tantalum disilicide (TaSi$_{2}$) (P6$_{2}$22, no. 180), In$_{\mathrm{Ta}}$, element-rich limits at μ$_{i}$ = μ$_{i}$(pure element) or where a vacancy formation energy reaches zero, other compounds neglected
functional: optB86b-vdW on r2SCAN geometries
remark: not checked against measurements
defect formation energy of dissolved In, Ta-rich chemical potentials, bulk In reference: 4.76 eV
defect formation energy of dissolved In, Si-rich chemical potentials, bulk In reference: 3.40 eV

tantalum (Ta) (Im$\bar{3}$m, no. 229), Os$_{\mathrm{Ta}}$
functional: PBEsol on r2SCAN geometries
remark: not checked against measurements
E$_{sol}$(Os) vs. bulk Os: -1.19 eV

Pb interstitial in hydrogenated amorphous silicon nitride (a-SiN:H, 20 at.% H), charge 0 e, most stable site in each amorphous cell, cell-averaged
functional: r2SCAN+rVV10 on r2SCAN geometries
remark: not checked against measurements; the glass is a bond-switching model; the guest binds to a flaw of the glass in some cells
E$_{sol}$ vs. bulk Pb: 1.26 eV
solution energy relative to an isolated Pb atom: -1.84 eV

cobalt disilicide (CoSi$_{2}$) (Fm$\bar{3}$m, no. 225), vanadium substituting for silicon
functional: PBEsol on r2SCAN geometries
remark: not checked against measurements
V impurity formation energy, referenced to bulk V and bulk Si: 0.32 eV

trimolybdenum silicide (Mo$_{3}$Si) (Pm$\bar{3}$n, no. 223), Bi$_{\mathrm{Si}}$, element-rich limits at μ$_{i}$ = μ$_{i}$(pure element) or where a vacancy formation energy reaches zero, other compounds neglected
functional: r2SCAN meta-GGA
remark: not checked against measurements
defect formation energy of dissolved Bi, Mo-rich chemical potentials, bulk Bi reference: 2.52 eV
defect formation energy of dissolved Bi, Si-rich chemical potentials, bulk Bi reference: 3.84 eV

rhodium aluminide (RhAl) (Pm$\bar{3}$m, no. 221), Y$_{\mathrm{Al}}$
functional: optB86b-vdW on r2SCAN geometries
remark: not checked against measurements
Y impurity formation energy, referenced to bulk Y and bulk Al: 1.35 eV

scandium trialuminide (Al$_{3}$Sc) (Pm$\bar{3}$m, no. 221), Br bound to the Al vacancy, Br coordinated by 4 Sc and 8 Al, vacancy formation energy included, Br referenced to Br$_{2}$ gas and removed Al to elemental Al
functional: r2SCAN meta-GGA
remark: not checked against measurements
solution energy E$_{sol}$ excluding zero-point energy: 2.08 eV
heat of solution with zero-point correction: 2.09 eV

titanium monosilicide (TiSi) (Pnma, no. 62), Ir$_{\mathrm{Ti}}$, element-rich limits at μ$_{i}$ = μ$_{i}$(pure element) or where a vacancy formation energy reaches zero, other compounds neglected
functional: RPBE on r2SCAN geometries
remark: not checked against measurements
defect formation energy of dissolved Ir, Ti-rich chemical potentials, bulk Ir reference: 1.68 eV
defect formation energy of dissolved Ir, Si-rich chemical potentials, bulk Ir reference: 0.20 eV

organosilicate glass (SiCOH) with one methyl group to each Si (modelled as Si22C22O33H66), one Cl2 molecule, at one cell's lowest site, centred 2.2 Å from the nearest atom of the undisturbed glass, closest contact Cl to O 2.58 Å
functional: rev-vdW-DF2 on r2SCAN+rVV10 geometries
remark: not checked against measurements; the glass is a bond-switching model; for the intact gas, which may also react with the glass
insertion energy (from the gas phase, negative when bound): -0.31 eV

niobium trialuminide (NbAl$_{3}$) (I4/mmm, no. 139), Sc$_{\mathrm{Al}}$, lowest-energy inequivalent site, rich limits bounded by the elemental phases or spontaneous vacancy formation, competing compounds not considered
functional: PBEsol on r2SCAN geometries
remark: not checked against measurements
defect formation energy of dissolved Sc, Nb-rich chemical potentials, bulk Sc reference: -0.02 eV
defect formation energy of dissolved Sc, Al-rich chemical potentials, bulk Sc reference: 0.55 eV

zirconium nitride (ZrN) (Fm$\bar{3}$m, no. 225), Ge$_{\mathrm{i}}$
functional: PBEsol on r2SCAN geometries
remark: not checked against measurements; it pushes an atom of N off its site
E$_{sol}$(Ge) vs. bulk Ge: 8.19 eV

germanium interstitial in amorphous MoN, starting positions at the largest voids, after relaxation, mean over sites
functional: RPBE on r2SCAN geometries
remark: not checked against measurements; a learned potential made the glass; an estimate, as the glass settled further at some sites
E$_{sol}$ vs. bulk Ge: 1.32 eV

vanadium disilicide (VSi$_{2}$) (P6$_{2}$22, no. 180), Br bound to the V vacancy, Br coordination: 4 V + 8 Si, one Si shifted from Si site to V site, includes vacancy creation, Br source: HBr (H$_{2}$ evolved), reference for removed V: pure element
functional: RPBE on rescaled r2SCAN geometries
remark: not checked against measurements
solution energy E$_{sol}$ excluding zero-point energy: 7.59 eV
E$_{sol}$ incl. r2SCAN ZPE: 7.60 eV

ScAl (Pm$\bar{3}$m, no. 221), S bound to the Sc vacancy, S coordination: 7 Sc + 3 Al, one Al shifted from Al site to Sc site, includes vacancy creation, reference states: gaseous S$_{2}$ for S, pure element for removed Sc
functional: r2SCAN meta-GGA
remark: not checked against measurements
solution energy E$_{sol}$ excluding zero-point energy: -0.31 eV
heat of solution with zero-point correction: -0.29 eV

palladium silicide (Pd$_{2}$Si) (P$\bar{6}$2m, no. 189), B bound to the Si vacancy, energetically preferred inequivalent Si site, B surrounded by 9 Pd, with vacancy formation, μ(B) set by B$_{2}$H$_{6}$ giving off H$_{2}$, removed Si relative to the element
functional: RPBE on rescaled r2SCAN geometries
remark: not checked against measurements
solution energy E$_{sol}$ excluding zero-point energy: 1.88 eV
E$_{sol}$ incl. r2SCAN ZPE: 1.51 eV

MoSi2 (I4/mmm), Re on Mo's site, rich limits set by the pure elements or spontaneous vacancies, ignoring other compounds
functional: r2SCAN meta-GGA
remark: not checked against measurements; may not be converged with the cell's size
defect formation energy of dissolved Re, Mo-rich chemical potentials, bulk Re reference: 0.28 eV
defect formation energy of dissolved Re, Si-rich chemical potentials, bulk Re reference: -1.14 eV

tantalum diboride (TaB$_{2}$) (P6/mmm, no. 191), Ag$_{\mathrm{B}}$
functional: PBEsol on r2SCAN geometries
remark: not checked against measurements
Ag impurity formation energy, referenced to bulk Ag and bulk B: 4.67 eV

zirconium disilicide (ZrSi$_{2}$) (Cmcm, no. 63), Re$_{\mathrm{Zr}}$, element-rich limits at μ$_{i}$ = μ$_{i}$(pure element) or where a vacancy formation energy reaches zero, other compounds neglected
functional: optB86b-vdW on r2SCAN geometries
remark: not checked against measurements
defect formation energy of dissolved Re, Zr-rich chemical potentials, bulk Re reference: 3.35 eV
defect formation energy of dissolved Re, Si-rich chemical potentials, bulk Re reference: 1.34 eV

zirconium (Zr) (P6$_{3}$/mmc, no. 194), F$_{\mathrm{i}}$, energetically preferred site, F with 6 neighboring Zr, referenced to F$_{2}$ gas
functional: r2SCAN meta-GGA
remark: not checked against measurements
solution energy E$_{sol}$ excluding zero-point energy: -4.24 eV
heat of solution with zero-point correction: -4.22 eV

GeS$_{2}$ glass, one N2 molecule, lowest-energy solute site in one amorphous cell, centred 3.78 Å from the nearest atom of the solute-free host, minimum solute–host separation r(N–S) = 3.28 Å
functional: rev-vdW-DF2 on r2SCAN+rVV10 geometries
remark: not checked against measurements; a learned potential made the glass
insertion energy (from the gas phase, negative when bound): -0.29 eV

titanium disilicide (TiSi$_{2}$) (Fddd, no. 70), Be$_{\mathrm{Ti}}$
functional: RPBE on r2SCAN geometries
remark: not checked against measurements
Be impurity formation energy, referenced to bulk Be and bulk Ti: 3.66 eV

amorphous Ta3N5, one H2 molecule, at one cell's lowest site, centred 2.31 Å from the nearest atom of the undisturbed glass, closest contact H to N 2.12 Å
functional: rev-vdW-DF2 on r2SCAN+rVV10 geometries
remark: not checked against measurements; a learned potential made the glass; for the intact gas, which may also react with the glass
insertion energy (from the gas phase, negative when bound): 0.35 eV

diniobium nitride (Nb$_{2}$N) (P$\bar{3}$1m, no. 162), Cd$_{\mathrm{Nb}}$, element-rich limits at μ$_{i}$ = μ$_{i}$(pure element) or where a vacancy formation energy reaches zero, other compounds neglected
functional: r2SCAN meta-GGA
remark: not checked against measurements
defect formation energy of dissolved Cd, Nb-rich chemical potentials, bulk Cd reference: 3.08 eV
defect formation energy of dissolved Cd, N-rich chemical potentials, bulk Cd reference: 1.50 eV

purple plague (AuAl$_{2}$) (Fm$\bar{3}$m, no. 225), vanadium substituting for gold, element-rich limits at μ$_{i}$ = μ$_{i}$(pure element) or where a vacancy formation energy reaches zero, other compounds neglected
functional: PBEsol on r2SCAN geometries
remark: not checked against measurements
defect formation energy of dissolved V, Au-rich chemical potentials, bulk V reference: 3.63 eV
defect formation energy of dissolved V, Al-rich chemical potentials, bulk V reference: 2.27 eV